Compound & Space group & Functional & Result \\
\hline
CoMn (110) & Pm$\bar{3}$m, #221 & r2SCAN & work function Φ 4.3 eV \\
Sn$_{2}$CdMgP$_{4}$ & I$\bar{4}$, #82 & a fit to the RPA's screening (on r²SCAN's bands) & range-separation parameter μ 1.18 Å⁻¹ \\
Li3Zn2F7 & Cmc21 & G0W0@r²SCAN (with r²SCAN's spin-orbit coupling added) & calculated G0W0+SOC direct band gap 9.14 eV; calculated offset of the smallest direct gap above the band gap in G0W0 with SOC 0.02 eV \\
Mg3TeO6 & R-3 & r2SCAN & maximum phonon frequency ω$_{max}$ at the Gamma point (no NAC) 778 cm⁻¹; frequency of the most intense Raman mode in the 120–400 cm⁻¹ range 250 cm⁻¹; Raman scattering efficiency of the strongest peak in the 120–400 cm⁻¹ range 9.9 10⁻⁹ per cm and steradian; area of the dominant Raman band in the 120–400 cm⁻¹ window normalised to the whole-spectrum area 3 %; total Raman dS/dΩ (non-LO modes, 120–400 cm⁻¹) 25.6 10⁻⁹ per cm and steradian \\